Computed values

Within HSE06 on r2SCAN geometries, a Zn atom (bonded to 3 O at 1.92 to 1.93 Å) in non-crystalline Ga-Zn oxide of metal composition Ga:Zn = 1:5 (sample 5, generated by quenching, no defect introduced) (remark: such values missed their lab check; a learned potential made the glass) is found to have an electric quadrupole interaction constant C_Q(⁶⁷Zn) of 46.3 MHz.